Simulation summary

At the GGA-PBE level, Hf2AgCd [P4mm] shows a formation energy of -0.1 eV per atom.
At the GGA-PBE level, Li2InN [Cmcm] shows a formation energy of -0.2 eV per atom.
According to GGA-PBEsol, a two-dimensional structure of TiSe₂ has a formation energy of -1.1 eV per atom.
According to LDA, Ga₂Al₃As₄Sb [R3m] (remark: doubtful: it includes the strain energy of another functional's geometry) has a formation energy of -0.3 eV per atom.
At the r²SCAN level, Rb₂TaNbO₆ [Pmm2] shows a formation energy of -2.8 eV per atom.
According to LAK, AlGa₃P₄ [R3m] (remark: doubtful: it includes the strain energy of another functional's geometry) has a formation energy of -0.6 eV per atom.
At the LDA level, ZnSnS₂ [P4mm] shows a formation energy of -0.4 eV per atom.
According to GGA-PBE, NiPtSe₂ [P3̄m1] has a formation energy of -0.1 eV per atom.
According to GGA-PBEsol, Hf2Ti2VN5 [I4/mmm] has a formation energy of -1.8 eV per atom.
According to PET-OMAD-S (machine-learned potential), Sn₂SbIn [Fm3̄m] has a formation energy of 0.0 eV per atom.
According to GGA-PBE, MoAlN [P4/nmm] has a formation energy of -0.1 eV per atom.
According to GGA-PBEsol, SnC [P3m1] has a formation energy of 0.7 eV per atom.